Calculated properties

Compound	Symmetry	Functional	Remark	Formation enthalpy [eV per atom]
Au2 La1 Mg1 Zn2	No. 164	PBEsol	-	-0.6
As<sub>4</sub>Se<sub>3</sub>O<sub>4</sub>	Amm2	PBEsol	-	-0.5
ZrRhNiGa	F-43m	r2SCAN-L	-	-0.6
KRuSe<sub>2</sub>	R3m	PET-OMat-S (machine-learned potential)	-	-0.5
TiMo<sub>2</sub>Ir	F-43m	HSE06	doubtful: it includes the strain energy of another functional's geometry	-0.3
NaRhTe<sub>2</sub>	R-3m	RPA@r2SCAN	-	-0.7
Hf<sub>2</sub>RhNiCu<sub>2</sub>Al<sub>2</sub>	P-4m2	PBEsol	-	-0.6
Hf2Ir	I4/mcm	PBEsol	-	-0.7
TiPdZn2	F-43m	PET-MAD-S 1.6 (machine-learned potential)	-	-0.4
Nb<sub>3</sub>S<sub>5</sub>Se	P3m1	rVV10	-	-1.1
Zr<sub>4</sub>GeC<sub>2</sub>S	P-6m2	PET-OMat-S (machine-learned potential)	-	-1.1
ordered AsSbSe<sub>0.5</sub>S<sub>0.5</sub>Te<sub>2</sub>	P2/m	HSE06+D3(BJ)	-	-0.1
MgScHf	I4mm	r2SCAN	-	0.0
Sc<sub>3</sub>Se<sub>2</sub>O<sub>2</sub>	C2/m	r2SCAN+D3(BJ)	-	-2.6
CuInW<sub>2</sub>O<sub>8</sub>	C2/c	HSE06	-	-1.8
ordered GaTe<sub>0.5</sub>S<sub>0.5</sub>	R3m	RPA@r2SCAN	doubtful: it includes the strain energy of another functional's geometry	-0.3